## amorphous SiO₂ with a methylated surface, used as a model of SiOCH, having 2.8 Si-CH₃ and 1.4 OH per square nanometer, reaction Ru(tmm)(CO)3 → Ru(tmm)(CO)2* + CO (Ru(tmm)(CO)3 = tricarbonyl(trimethylenemethane)ruthenium) at a full inhibitor layer of methanesulfonic acid (bound by MeSO3H + OH* → CH3SO3* + H2O; 0.7 per nm²), 1.45 nm² cell
r2SCAN+rVV10 results
remark: one patch of a glass that a learned potential made; the slab may have a lower form
Bader net atomic charge of the reacting O at the saddle point: -1.67 e
Bader net atomic charge of the reacting Ru at the saddle point: 0.86 e
Bader net atomic charge of the reacting C at the saddle point: 1.15 e

## a-Al₂O₃ with an OH site density of 7.2 sites/nm², reaction O-H* + MoOF4 → O-MoOF3* + HF at a full inhibitor layer of acetic acid (bound by AcOH + OH* → C2H3O2* + H2O; 5.4 per nm²), less one molecule per cell,, 1.11 nm² cell
r2SCAN+rVV10 results
remark: one patch of a glass that a learned potential made; the reference layer relaxed to a lower form; the slab has a lower form
Bader net atomic charge of the reacting O at the saddle point: -1.41 e
Bader net atomic charge of the reacting H at the saddle point: 0.68 e
Bader net atomic charge of the reacting Mo at the saddle point: 2.94 e
Bader net atomic charge of the reacting F at the saddle point: -0.71 e

## amorphous HfO2 with 6.7 OH per nm², reaction OH* + benzotriazole → C6H4N3* + H2O, 1.19 nm² cell
r2SCAN+rVV10 results
remark: one patch of a glass that a learned potential made; other bonds change too
Bader net atomic charge of the reacting O at the saddle point: -1.31 e
Bader net atomic charge of the reacting H at the saddle point: 0.63 e